First-principles data

crystal & symmetry & functional & remark & mixing enthalpy with respect to Imm2 Mo$_3$RuCN and Imm2 W$_3$RuCN [meV per atom] \\
\hline
monoclinic Mo$_2$WRuCN & C2 & LDA & doubtful: it includes the strain energy of another functional's geometry & 10.33 \\